Computed values

Within revM06, Sb2SSeTe in P2_1/m is found to have a calculated minimum direct energy gap of 1.768 eV.